Cu by DFT-PBE -> ρ 8.906 g/cm3, average nearest-neighbor distance ⟨d_NN⟩ 2.559 Å, unit-cell edge length a 3.619 Å, average distance from the Cu site to its 12 nearest neighbors 2.559 Å [lab value: density 8.9 g/cm³ (fcc), a = 3.616 Å (fcc)]
α-Co (P6₃/mmc) by DFT-r2SCAN -> magnetization M 1.74 μB/atom [lab value: saturation moment per atom 1.72 μB (extrapolated to 0 K)]